{"compound": "monoclinic gallium orthovanadate", "space_group": "P2/c", "method": "r2SCAN", "lowest optical phonon at the zone centre (negative if imaginary) [cm⁻¹]": 106.9}
{"compound": "cubic Ta2Zr", "space_group": "Fd-3m", "method": "LDA", "volume [Å³/atom]": 19.1}